Relaxed structures from a DFT study of the reaction OH* + phenol → OPh* + H2O (surface group's replacement) on hydroxylated rutile SnO2(110), with 4.7 terminal OH and 4.7 bridging OH per nm²

They can include metastable forms and reference structures, such as a clean host or a free molecule. Learned potentials proposed many of the starting structures, and made any amorphous part.

A slab (C6H28O108Sn48), relaxed in r2SCAN+rVV10 with the first 90 atoms held:
190
Lattice="11.7086 0 0 4.0184 10.9974 0 0 0 30" pbc="T T F"
H 0.828 0.143 6.003
H 3.453 1.976 6.006
H 6.062 3.806 6
H 8.692 5.643 6.003
H 11.317 7.475 6.007
H 13.927 9.304 6.001
O 2.922 1.295 6.444
O 5.537 3.125 6.444
O 8.164 4.962 6.444
O 10.786 6.794 6.445
O 13.402 8.622 6.445
O 4.319 10.459 6.444
H 6.565 1.755 6.693
H 9.187 3.588 6.692
H 11.807 5.422 6.694
H 2.718 7.256 6.695
H 5.341 9.089 6.694
H 7.963 10.921 6.693
O 7.095 1.01 7.107
O 9.716 2.843 7.107
O 12.337 4.676 7.109
O 3.249 6.51 7.108
O 5.871 8.343 7.108
O 8.492 10.176 7.108
O 9.669 0.12 8.24
O 12.29 1.953 8.241
O 3.202 3.786 8.242
O 5.824 5.619 8.24
O 8.445 7.452 8.241
O 11.066 9.284 8.242
Sn 2.659 1.777 8.392
Sn 5.279 3.61 8.392
Sn 7.901 5.443 8.391
Sn 10.522 7.275 8.392
Sn 13.143 9.109 8.392
Sn 4.056 10.942 8.392
Sn 8.5 1.793 8.464
Sn 11.122 3.626 8.466
Sn 2.034 5.459 8.466
Sn 4.655 7.292 8.465
Sn 7.277 9.125 8.466
Sn 9.898 10.958 8.466
O 4.719 1.633 8.638
O 7.339 3.466 8.635
O 9.961 5.299 8.638
O 12.582 7.132 8.639
O 3.494 8.965 8.635
O 6.116 10.798 8.637
O 7.262 0.776 9.745
O 9.883 2.609 9.745
O 12.504 4.442 9.746
O 3.417 6.274 9.745
O 6.038 8.107 9.745
O 8.659 9.94 9.746
O 11.658 0.071 10.449
O 2.571 1.904 10.45
O 5.192 3.738 10.449
O 7.813 5.571 10.449
O 10.434 7.403 10.45
O 13.055 9.236 10.45
Sn 1.314 0.911 11.747
O 5.114 1.058 11.712
Sn 3.936 2.744 11.747
O 7.735 2.891 11.712
Sn 6.556 4.577 11.747
O 10.356 4.724 11.713
Sn 9.178 6.41 11.747
O 12.977 6.557 11.713
Sn 11.799 8.243 11.747
O 3.89 8.39 11.713
Sn 14.42 10.076 11.748
O 6.511 10.223 11.714
Sn 7.173 0.905 11.802
Sn 9.794 2.737 11.802
Sn 12.415 4.57 11.802
Sn 3.328 6.403 11.802
Sn 5.949 8.236 11.802
Sn 8.57 10.069 11.803
O 9.226 0.759 11.857
O 11.847 2.592 11.857
O 2.76 4.425 11.857
O 5.381 6.258 11.858
O 8.002 8.091 11.858
O 10.623 9.924 11.857
O 2.657 1.782 13.054
O 5.278 3.615 13.054
O 7.899 5.448 13.054
O 10.52 7.281 13.055
O 13.141 9.114 13.055
O 4.054 10.947 13.054
O 7.121 0.976 13.847
O 9.742 2.81 13.846
O 12.366 4.644 13.847
O 5.898 8.308 13.849
O 8.519 10.141 13.849
O 3.278 6.475 13.85
O 9.642 0.165 15.042
O 12.262 1.997 15.043
O 3.176 3.832 15.046
O 5.796 5.664 15.041
O 8.416 7.497 15.043
O 11.039 9.33 15.045
Sn 11.694 0.019 15.102
Sn 2.606 1.854 15.1
Sn 5.228 3.686 15.101
Sn 7.848 5.519 15.099
Sn 10.47 7.352 15.098
Sn 13.092 9.185 15.1
Sn 5.844 0.013 15.156
O 4.665 1.7 15.191
Sn 8.465 1.846 15.153
O 7.287 3.532 15.19
Sn 11.087 3.679 15.151
O 9.907 5.365 15.193
Sn 13.71 5.515 15.159
O 12.529 7.198 15.188
Sn 4.621 7.345 15.157
O 3.443 9.03 15.192
Sn 7.24 9.178 15.155
O 6.063 10.864 15.191
O 9.832 2.682 16.449
O 12.454 4.511 16.446
O 7.21 0.851 16.45
O 3.367 6.358 16.461
O 5.987 8.181 16.457
O 8.606 10.012 16.453
O 11.606 0.141 17.16
O 2.517 1.979 17.156
O 5.14 3.821 17.157
O 7.751 5.652 17.155
O 10.377 7.483 17.153
O 13.012 9.308 17.156
O 5.059 1.123 18.25
O 12.916 6.617 18.236
O 7.684 2.955 18.261
O 10.307 4.783 18.254
O 3.854 8.46 18.3
O 6.459 10.283 18.264
Sn 1.279 0.961 18.435
Sn 3.901 2.796 18.434
Sn 6.522 4.627 18.443
Sn 9.148 6.452 18.423
Sn 11.765 8.292 18.433
Sn 14.383 10.126 18.445
Sn 7.119 0.979 18.507
Sn 9.744 2.807 18.505
Sn 12.366 4.643 18.5
Sn 3.273 6.48 18.524
Sn 5.904 8.304 18.516
Sn 8.519 10.146 18.509
O 10.596 9.965 18.649
O 9.195 0.802 18.66
O 11.821 2.636 18.656
O 2.732 4.467 18.654
O 5.356 6.307 18.687
O 7.978 8.132 18.681
O 2.684 1.745 19.792
O 5.306 3.574 19.793
O 7.945 5.397 19.783
O 10.543 7.24 19.792
O 13.17 9.065 19.793
O 4.064 10.938 19.799
H 3.217 1.009 20.215
H 5.838 2.828 20.206
H 8.475 4.648 20.198
H 11.075 6.494 20.202
H 13.695 8.297 20.195
H 4.583 10.206 20.241
O 12.103 5.13 20.449
O 2.912 6.936 20.45
O 6.851 1.456 20.453
O 9.488 3.293 20.454
O 5.63 8.89 20.458
O 8.323 10.671 20.455
H 2.352 6.253 20.847
H 6.29 0.786 20.872
H 8.961 2.615 20.9
H 11.587 4.443 20.895
H 7.916 9.977 20.991
H 7.856 7.642 21.18
C 5.855 8.27 21.648
C 7.082 7.674 21.938
H 3.9 8.752 22.379
C 4.854 8.3 22.621
C 7.297 7.103 23.187
H 8.253 6.636 23.397
C 5.085 7.736 23.866
C 6.303 7.13 24.156
H 4.301 7.763 24.614
H 6.474 6.683 25.127

A slab (C6H28O108Sn48), relaxed in r2SCAN+rVV10 with the first 90 atoms held:
190
Lattice="11.7086 0 0 4.0184 10.9974 0 0 0 30" pbc="T T F"
H 0.828 0.143 6.003
H 3.453 1.976 6.006
H 6.062 3.806 6
H 8.692 5.643 6.003
H 11.317 7.475 6.007
H 13.927 9.304 6.001
O 2.922 1.295 6.444
O 5.537 3.125 6.444
O 8.164 4.962 6.444
O 10.786 6.794 6.445
O 13.402 8.622 6.445
O 4.319 10.459 6.444
H 6.565 1.755 6.693
H 9.187 3.588 6.692
H 11.807 5.422 6.694
H 2.718 7.256 6.695
H 5.341 9.089 6.694
H 7.963 10.921 6.693
O 7.095 1.01 7.107
O 9.716 2.843 7.107
O 12.337 4.676 7.109
O 3.249 6.51 7.108
O 5.871 8.343 7.108
O 8.492 10.176 7.108
O 9.669 0.12 8.24
O 12.29 1.953 8.241
O 3.202 3.786 8.242
O 5.824 5.619 8.24
O 8.445 7.452 8.241
O 11.066 9.284 8.242
Sn 2.659 1.777 8.392
Sn 5.279 3.61 8.392
Sn 7.901 5.443 8.391
Sn 10.522 7.275 8.392
Sn 13.143 9.109 8.392
Sn 4.056 10.942 8.392
Sn 8.5 1.793 8.464
Sn 11.122 3.626 8.466
Sn 2.034 5.459 8.466
Sn 4.655 7.292 8.465
Sn 7.277 9.125 8.466
Sn 9.898 10.958 8.466
O 4.719 1.633 8.638
O 7.339 3.466 8.635
O 9.961 5.299 8.638
O 12.582 7.132 8.639
O 3.494 8.965 8.635
O 6.116 10.798 8.637
O 7.262 0.776 9.745
O 9.883 2.609 9.745
O 12.504 4.442 9.746
O 3.417 6.274 9.745
O 6.038 8.107 9.745
O 8.659 9.94 9.746
O 11.658 0.071 10.449
O 2.571 1.904 10.45
O 5.192 3.738 10.449
O 7.813 5.571 10.449
O 10.434 7.403 10.45
O 13.055 9.236 10.45
Sn 1.314 0.911 11.747
O 5.114 1.058 11.712
Sn 3.936 2.744 11.747
O 7.735 2.891 11.712
Sn 6.556 4.577 11.747
O 10.356 4.724 11.713
Sn 9.178 6.41 11.747
O 12.977 6.557 11.713
Sn 11.799 8.243 11.747
O 3.89 8.39 11.713
Sn 14.42 10.076 11.748
O 6.511 10.223 11.714
Sn 7.173 0.905 11.802
Sn 9.794 2.737 11.802
Sn 12.415 4.57 11.802
Sn 3.328 6.403 11.802
Sn 5.949 8.236 11.802
Sn 8.57 10.069 11.803
O 9.226 0.759 11.857
O 11.847 2.592 11.857
O 2.76 4.425 11.857
O 5.381 6.258 11.858
O 8.002 8.091 11.858
O 10.623 9.924 11.857
O 2.657 1.782 13.054
O 5.278 3.615 13.054
O 7.899 5.448 13.054
O 10.52 7.281 13.055
O 13.141 9.114 13.055
O 4.054 10.947 13.054
O 7.121 0.976 13.847
O 9.742 2.81 13.846
O 12.367 4.644 13.847
O 5.897 8.307 13.849
O 8.519 10.141 13.849
O 3.278 6.475 13.851
O 9.642 0.165 15.043
O 12.262 1.996 15.042
O 3.176 3.832 15.046
O 5.797 5.664 15.044
O 8.416 7.497 15.039
O 11.039 9.329 15.047
Sn 11.694 0.019 15.101
Sn 2.606 1.853 15.1
Sn 5.228 3.685 15.097
Sn 11.087 3.679 15.149
Sn 7.85 5.52 15.099
Sn 10.469 7.352 15.101
Sn 13.093 9.184 15.1
Sn 5.843 0.012 15.156
O 4.665 1.698 15.189
Sn 8.466 1.846 15.152
O 7.288 3.533 15.192
O 9.908 5.365 15.191
Sn 13.709 5.514 15.159
O 12.528 7.198 15.191
Sn 4.621 7.345 15.158
O 3.444 9.03 15.191
Sn 7.24 9.177 15.154
O 6.063 10.863 15.192
O 7.212 0.85 16.447
O 9.834 2.682 16.448
O 12.453 4.511 16.446
O 3.367 6.357 16.461
O 5.988 8.183 16.459
O 8.605 10.008 16.455
O 11.609 0.14 17.16
O 2.517 1.977 17.156
O 5.14 3.816 17.151
O 7.759 5.66 17.156
O 10.368 7.484 17.159
O 13.013 9.308 17.155
O 5.059 1.124 18.24
O 12.917 6.616 18.234
O 7.687 2.953 18.252
O 10.305 4.785 18.264
O 3.853 8.46 18.292
O 6.463 10.284 18.279
Sn 1.28 0.962 18.436
Sn 3.903 2.796 18.432
Sn 6.527 4.623 18.425
Sn 9.145 6.458 18.444
Sn 11.768 8.291 18.431
Sn 14.383 10.127 18.445
Sn 7.119 0.978 18.503
Sn 9.746 2.807 18.503
Sn 12.365 4.643 18.5
Sn 3.273 6.48 18.524
Sn 5.898 8.304 18.518
Sn 8.524 10.142 18.511
O 2.733 4.465 18.65
O 10.601 9.964 18.642
O 9.194 0.802 18.658
O 11.822 2.636 18.657
O 5.357 6.301 18.673
O 7.967 8.133 18.714
O 2.688 1.745 19.796
O 5.313 3.577 19.788
O 7.941 5.384 19.783
O 10.551 7.246 19.795
O 13.173 9.066 19.791
O 4.061 10.945 19.798
H 3.227 1.012 20.213
H 5.847 2.825 20.193
H 8.472 4.635 20.195
H 11.08 6.503 20.212
H 13.699 8.307 20.204
H 4.574 10.21 20.245
O 6.842 1.459 20.447
O 9.483 3.283 20.454
O 12.115 5.13 20.45
O 2.919 6.919 20.454
O 5.52 8.843 20.458
O 8.365 10.696 20.45
H 6.258 0.794 20.847
H 2.33 6.246 20.829
H 8.96 2.598 20.894
H 11.601 4.446 20.903
H 8.042 10.002 21.044
H 5.957 6.34 21.191
C 6.077 8.434 21.623
C 6.276 7.083 21.908
H 6.222 10.444 22.368
C 6.425 9.398 22.575
C 6.859 6.711 23.11
H 7.014 5.658 23.318
C 6.996 9.01 23.782
C 7.228 7.667 24.051
H 7.257 9.765 24.514
H 7.681 7.367 24.987

A slab (C6H28O108Sn48), relaxed in r2SCAN+rVV10 with the first 90 atoms held:
190
Lattice="11.7086 0 0 4.0184 10.9974 0 0 0 30" pbc="T T F"
H 0.828 0.143 6.003
H 3.453 1.976 6.006
H 6.062 3.806 6
H 8.692 5.643 6.003
H 11.317 7.475 6.007
H 13.927 9.304 6.001
O 2.922 1.295 6.444
O 5.537 3.125 6.444
O 8.164 4.962 6.444
O 10.786 6.794 6.445
O 13.402 8.622 6.445
O 4.319 10.459 6.444
H 6.565 1.755 6.693
H 9.187 3.588 6.692
H 11.807 5.422 6.694
H 2.718 7.256 6.695
H 5.341 9.089 6.694
H 7.963 10.921 6.693
O 7.095 1.01 7.107
O 9.716 2.843 7.107
O 12.337 4.676 7.109
O 3.249 6.51 7.108
O 5.871 8.343 7.108
O 8.492 10.176 7.108
O 9.669 0.12 8.24
O 12.29 1.953 8.241
O 3.202 3.786 8.242
O 5.824 5.618 8.24
O 8.445 7.452 8.241
O 11.066 9.284 8.242
Sn 2.659 1.777 8.392
Sn 5.279 3.61 8.392
Sn 7.901 5.443 8.391
Sn 10.522 7.275 8.392
Sn 13.143 9.109 8.392
Sn 4.056 10.942 8.392
Sn 8.5 1.793 8.464
Sn 11.122 3.626 8.466
Sn 2.034 5.459 8.466
Sn 4.655 7.292 8.465
Sn 7.277 9.125 8.466
Sn 9.898 10.958 8.466
O 4.719 1.633 8.638
O 7.339 3.466 8.635
O 9.961 5.299 8.638
O 12.582 7.132 8.638
O 3.494 8.965 8.635
O 6.116 10.798 8.637
O 7.262 0.776 9.745
O 9.883 2.609 9.745
O 12.504 4.442 9.746
O 3.417 6.274 9.746
O 6.038 8.107 9.745
O 8.659 9.94 9.746
O 11.658 0.071 10.449
O 2.571 1.904 10.45
O 5.192 3.738 10.449
O 7.813 5.57 10.449
O 10.434 7.403 10.45
O 13.056 9.236 10.45
Sn 1.314 0.911 11.747
O 5.114 1.058 11.712
Sn 3.936 2.744 11.747
O 7.735 2.891 11.712
Sn 6.556 4.577 11.747
O 10.356 4.724 11.713
Sn 9.178 6.41 11.747
O 12.977 6.557 11.713
Sn 11.799 8.243 11.747
O 3.89 8.39 11.713
Sn 14.42 10.076 11.748
O 6.511 10.223 11.714
Sn 7.173 0.904 11.802
Sn 9.794 2.737 11.802
Sn 12.415 4.57 11.802
Sn 3.328 6.403 11.802
Sn 5.949 8.236 11.802
Sn 8.57 10.069 11.802
O 9.226 0.759 11.857
O 11.847 2.592 11.857
O 2.76 4.425 11.858
O 5.381 6.258 11.858
O 8.002 8.091 11.858
O 10.623 9.924 11.857
O 2.657 1.782 13.054
O 5.278 3.615 13.054
O 7.899 5.448 13.054
O 10.52 7.28 13.054
O 13.141 9.114 13.054
O 4.054 10.947 13.054
O 7.121 0.976 13.846
O 9.743 2.81 13.845
O 12.368 4.645 13.847
O 8.52 10.14 13.849
O 3.279 6.475 13.852
O 5.897 8.307 13.85
O 9.643 0.165 15.042
O 12.262 1.996 15.04
O 3.175 3.832 15.048
O 5.797 5.665 15.045
O 8.416 7.496 15.041
O 11.038 9.33 15.046
Sn 11.696 0.019 15.101
Sn 2.606 1.853 15.1
Sn 5.228 3.686 15.098
Sn 11.088 3.679 15.147
Sn 7.849 5.519 15.099
Sn 10.469 7.352 15.099
Sn 13.093 9.184 15.098
Sn 5.843 0.013 15.157
O 4.665 1.699 15.188
Sn 8.466 1.846 15.15
O 7.288 3.533 15.19
O 9.908 5.365 15.192
Sn 13.711 5.515 15.161
O 12.528 7.198 15.189
Sn 4.621 7.345 15.162
O 3.444 9.03 15.19
Sn 7.24 9.176 15.154
O 6.064 10.863 15.193
O 7.214 0.85 16.445
O 9.835 2.681 16.446
O 12.453 4.508 16.445
O 3.367 6.358 16.465
O 5.987 8.188 16.463
O 8.603 10.008 16.455
O 11.613 0.137 17.158
O 2.514 1.972 17.158
O 5.138 3.82 17.152
O 7.755 5.658 17.157
O 10.37 7.484 17.156
O 13.015 9.305 17.152
O 5.061 1.126 18.225
O 7.686 2.957 18.25
O 12.915 6.614 18.23
O 10.306 4.784 18.26
O 3.855 8.458 18.298
O 6.469 10.283 18.307
Sn 1.279 0.96 18.442
Sn 3.902 2.794 18.43
Sn 6.521 4.625 18.431
Sn 9.147 6.457 18.434
Sn 11.769 8.289 18.43
Sn 14.38 10.127 18.44
Sn 7.119 0.981 18.5
Sn 9.744 2.807 18.5
Sn 12.366 4.641 18.498
Sn 3.273 6.479 18.531
Sn 5.899 8.303 18.524
Sn 8.532 10.146 18.511
O 2.732 4.463 18.649
O 10.606 9.965 18.632
O 9.194 0.804 18.654
O 11.82 2.635 18.662
O 5.358 6.303 18.68
O 7.969 8.134 18.707
O 2.687 1.747 19.798
O 5.311 3.571 19.786
O 7.944 5.384 19.787
O 10.547 7.242 19.793
O 13.172 9.064 19.788
O 4.056 10.933 19.795
H 3.227 1.022 20.226
H 5.847 2.821 20.193
H 8.478 4.627 20.189
H 11.078 6.497 20.205
H 13.696 8.302 20.201
H 4.56 10.162 20.205
O 6.842 1.459 20.444
O 12.109 5.13 20.448
O 8.409 10.725 20.444
O 9.475 3.289 20.451
O 2.892 6.914 20.456
O 5.445 8.797 20.471
H 6.244 0.801 20.834
H 2.294 6.242 20.817
H 8.944 2.608 20.889
H 11.599 4.443 20.9
H 8.12 10.031 21.054
H 7.296 7.029 21.19
C 6.199 8.832 21.593
C 7.159 7.857 21.873
H 5.248 10.632 22.289
C 6 9.88 22.5
C 7.924 7.95 23.03
H 8.671 7.19 23.23
C 6.766 9.955 23.655
C 7.739 8.997 23.925
H 6.605 10.774 24.345
H 8.341 9.066 24.821

A slab (C6H28O108Sn48), relaxed in r2SCAN+rVV10 with the first 90 atoms held:
190
Lattice="11.7086 0 0 4.0184 10.9974 0 0 0 30" pbc="T T F"
H 0.828 0.143 6.003
H 3.453 1.976 6.006
H 6.062 3.806 6
H 8.692 5.643 6.003
H 11.317 7.475 6.007
H 13.927 9.304 6.001
O 2.922 1.295 6.444
O 5.537 3.125 6.444
O 8.164 4.962 6.444
O 10.786 6.794 6.445
O 13.402 8.622 6.445
O 4.319 10.459 6.444
H 6.565 1.755 6.693
H 9.187 3.588 6.692
H 11.807 5.422 6.694
H 2.718 7.256 6.695
H 5.341 9.089 6.694
H 7.963 10.921 6.693
O 7.095 1.01 7.107
O 9.716 2.843 7.107
O 12.337 4.676 7.109
O 3.249 6.51 7.108
O 5.871 8.343 7.108
O 8.492 10.176 7.108
O 9.669 0.12 8.24
O 12.29 1.953 8.241
O 3.202 3.786 8.242
O 5.824 5.619 8.24
O 8.445 7.452 8.241
O 11.066 9.284 8.242
Sn 2.659 1.777 8.392
Sn 5.279 3.61 8.392
Sn 7.901 5.443 8.391
Sn 10.522 7.275 8.392
Sn 13.143 9.109 8.392
Sn 4.056 10.942 8.392
Sn 8.5 1.793 8.464
Sn 11.122 3.626 8.466
Sn 2.034 5.459 8.466
Sn 4.655 7.292 8.465
Sn 7.277 9.125 8.466
Sn 9.898 10.958 8.466
O 4.719 1.633 8.638
O 7.339 3.466 8.635
O 9.961 5.299 8.638
O 12.582 7.132 8.639
O 3.494 8.965 8.635
O 6.116 10.798 8.637
O 7.262 0.776 9.745
O 9.883 2.609 9.745
O 12.504 4.442 9.746
O 3.417 6.274 9.745
O 6.038 8.107 9.745
O 8.659 9.94 9.746
O 11.658 0.071 10.449
O 2.571 1.904 10.45
O 5.192 3.738 10.449
O 7.813 5.571 10.449
O 10.434 7.403 10.45
O 13.055 9.236 10.45
Sn 1.314 0.911 11.747
O 5.114 1.058 11.712
Sn 3.936 2.744 11.747
O 7.735 2.891 11.712
Sn 6.556 4.577 11.747
O 10.356 4.724 11.713
Sn 9.178 6.41 11.747
O 12.977 6.557 11.713
Sn 11.799 8.243 11.747
O 3.89 8.39 11.713
Sn 14.42 10.076 11.748
O 6.511 10.223 11.714
Sn 7.173 0.905 11.802
Sn 9.794 2.737 11.802
Sn 12.415 4.57 11.802
Sn 3.328 6.403 11.802
Sn 5.949 8.236 11.802
Sn 8.57 10.069 11.803
O 9.226 0.759 11.857
O 11.847 2.592 11.857
O 2.76 4.425 11.857
O 5.381 6.258 11.858
O 8.002 8.091 11.858
O 10.623 9.924 11.857
O 2.657 1.782 13.054
O 5.278 3.615 13.054
O 7.899 5.448 13.054
O 10.52 7.281 13.055
O 13.141 9.114 13.055
O 4.054 10.947 13.054
O 7.125 0.975 13.847
O 9.743 2.806 13.847
O 12.368 4.641 13.847
O 8.518 10.137 13.848
O 3.281 6.475 13.851
O 5.899 8.307 13.851
O 9.644 0.164 15.048
O 12.261 1.993 15.049
O 3.176 3.834 15.05
O 5.796 5.663 15.043
O 8.416 7.496 15.046
O 11.04 9.33 15.05
Sn 5.844 0.014 15.15
Sn 11.695 0.017 15.106
Sn 2.607 1.853 15.097
Sn 5.23 3.685 15.098
Sn 11.086 3.677 15.149
Sn 7.849 5.517 15.099
Sn 10.471 7.351 15.096
Sn 13.094 9.183 15.1
O 4.666 1.7 15.183
Sn 8.466 1.844 15.156
O 7.288 3.53 15.186
O 9.908 5.363 15.188
Sn 13.71 5.516 15.158
O 12.53 7.198 15.18
Sn 4.625 7.344 15.159
O 3.445 9.03 15.199
Sn 7.238 9.174 15.161
O 6.062 10.862 15.194
O 7.213 0.844 16.45
O 12.455 4.506 16.441
O 8.598 10.028 16.448
O 9.834 2.68 16.452
O 3.361 6.375 16.464
O 5.976 8.187 16.468
O 2.525 1.968 17.15
O 10.389 7.473 17.146
O 11.608 0.13 17.176
O 5.143 3.813 17.152
O 7.756 5.642 17.151
O 13.025 9.298 17.159
O 5.067 1.127 18.247
O 12.912 6.614 18.217
O 7.686 2.946 18.26
O 10.311 4.779 18.257
O 6.441 10.272 18.295
Sn 1.287 0.963 18.434
Sn 3.903 2.797 18.428
Sn 6.524 4.62 18.439
Sn 9.153 6.449 18.423
Sn 11.763 8.29 18.427
O 3.875 8.463 18.4
Sn 7.122 0.975 18.508
Sn 9.744 2.805 18.511
Sn 12.366 4.639 18.491
Sn 3.266 6.477 18.525
Sn 5.93 8.282 18.54
Sn 14.383 10.119 18.456
Sn 8.517 10.151 18.499
O 2.731 4.465 18.64
O 8.01 8.135 18.605
O 9.2 0.795 18.663
O 11.823 2.631 18.655
O 5.342 6.289 18.665
O 10.592 9.965 18.659
O 2.687 1.754 19.786
O 5.303 3.574 19.791
O 7.939 5.395 19.764
O 10.55 7.242 19.787
O 13.156 9.069 19.796
O 4.062 10.952 19.825
H 3.243 1.007 20.182
H 5.831 2.833 20.213
H 8.46 4.669 20.218
H 11.077 6.499 20.205
H 13.667 8.292 20.202
O 12.121 5.13 20.445
O 2.807 6.888 20.449
H 4.532 10.281 20.355
O 8.23 10.677 20.437
O 6.867 1.46 20.456
O 9.495 3.286 20.459
O 5.978 8.659 20.554
H 13.878 6.225 20.764
H 7.58 10.058 20.808
H 6.349 0.78 20.909
H 8.956 2.613 20.9
H 11.615 4.446 20.906
C 6.451 7.713 21.438
H 8.471 8.486 21.474
H 4.571 6.711 21.606
C 5.604 6.722 21.928
C 7.784 7.741 21.856
C 8.26 6.776 22.735
C 6.093 5.755 22.796
H 9.299 6.81 23.043
H 5.424 4.982 23.156
C 7.423 5.771 23.202
H 7.801 5.013 23.877
